Calculated properties

Pb4SO3 (P-43m, no. 215) by DFT (LDA) => theoretical band gap Eg 0.00 eV
Fe3Pt2Pd (P4/mmm, no. 123), spin spiral, turn angle 120° by DFT (LDA) => theoretical band gap Eg 0.00 eV
In5PSb4 (Cmmm, no. 65) by DFT-HSE06 => theoretical band gap Eg 0.00 eV
bismuth selenoiodide (P2_1/m, no. 11) by rev-vdW-DF2 => theoretical band gap Eg 1.19 eV; vs lab value: BiSeI (Pnma): optical gap = 1.28 eV (optical absorption)
ZrMoSn2S8 (C2/m, no. 12), +1.2% strain applied along the [100] axis by AM05 => theoretical band gap Eg 0.00 eV
Zr2SSe3 (P-1, no. 2) by vdW-DF2 => theoretical band gap Eg 0.46 eV
TiMoReS6 (P3m1, no. 156) by r2SCAN+rVV10 => theoretical band gap Eg 0.00 eV
Al7PSb6 (I-4m2, no. 119) by DFT-HSE06 => theoretical band gap Eg 1.44 eV
GaSc3N4 (Imm2) by HSE12s => theoretical band gap Eg 2.50 eV
BaZrO3 (I4/mcm), +4.5% shear strain between [100] and [001] by DFT-HSE06 => theoretical band gap Eg 4.66 eV; vs lab value: unstrained BaZrO3 (cubic perovskite, Pm-3m): band gap = 5.33 eV
TaNbAl6 (Cmmm) by OFR2 => theoretical band gap Eg 0.00 eV
BaPb4S5 (Immm) by sX-LDA => theoretical band gap Eg 1.26 eV
Cd4Hg2SeTe5 (Cm, no. 8), at a pressure of 3 GPa by DFT-HSE06 => theoretical band gap Eg 1.01 eV
LuCuP2Se6 (P-31c) by HSE06+D3(BJ) => theoretical band gap Eg 1.88 eV
B1 indium(III) arsenide, at a pressure of 1 GPa by DFT-PBEsol => theoretical band gap Eg 0.00 eV; vs lab value: InAs (phase not stated) at ambient pressure: band gap = 0.36 eV (direct, approximate value)
Na2Hg2CaBi2 (R-3m) by TM => theoretical band gap Eg 0.00 eV
Ca2NbO4 (I4/mmm, no. 139) by DFT-HSE06 => theoretical band gap Eg 0.00 eV
HfSn2S6 (P-31m, no. 162) by DFT-HSE06 => theoretical band gap Eg 1.54 eV
RbKCu4Cl4I2 (Pm), +4.5% biaxial strain in the (100) plane by r2SCAN0 => theoretical band gap Eg 4.34 eV
Ag12Al5Zn (P-62m, no. 189) by DFT-HSE06 => theoretical band gap Eg 0.00 eV
Ga3In3P2Sb4 (Cm, no. 8), +1.5% equibiaxial strain in (001) by vdW-DF-cx => theoretical band gap Eg 0.00 eV
HgSnAs (C2, no. 5) by DFT (LDA) => theoretical band gap Eg 0.00 eV
Cd3Be2S5 (Imm2), on the lattice of Cd3Be2Se5 by DD-r2SCANH => theoretical band gap Eg 2.84 eV
SrCaPd2O6 (Amm2, no. 38) by PBEsol+DMFT => theoretical band gap Eg 1.76 eV